crystal  space group  method  result
Cs₂AgYbCl₆  Fm3̄m  HSE06 hybrid DFT  calculated minimum direct band gap 2.59 eV
K2SrSnTe4  I-42m  HSE06 hybrid DFT  calculated minimum direct band gap 1.64 eV; calculated energy gap including spin-orbit interaction 1.58 eV; calculated minimum vertical band gap in the presence of SOC 1.58 eV
MnSnTeO₆  P321  r²SCAN+U  calculated minimum direct band gap 1.15 eV; calculated energy gap including spin-orbit interaction 1.16 eV
C₇H₅Cl₂O₂Re  P2₁/m  HSE06 hybrid DFT  calculated minimum direct band gap 3.09 eV; calculated energy gap including spin-orbit interaction 2.85 eV; calculated minimum vertical band gap in the presence of SOC 3.09 eV
Ba₃P₂Se₈  P2₁/c  HSE06 hybrid DFT  calculated minimum direct band gap 2.04 eV; calculated energy gap including spin-orbit interaction 2.04 eV
Cs₂AgScI₆  Fm3̄m  HSE06 hybrid DFT  calculated minimum direct band gap 3.17 eV; calculated energy gap including spin-orbit interaction 2.85 eV; calculated minimum vertical band gap in the presence of SOC 3.10 eV
C₁₂H₁₀N₂  Pc  HSE06 hybrid DFT  calculated minimum direct band gap 3.28 eV; calculated energy gap including spin-orbit interaction 3.16 eV
Tl₂InTiBr₆  P1̄  HSE06 hybrid DFT  calculated minimum direct band gap 2.32 eV; calculated energy gap including spin-orbit interaction 2.25 eV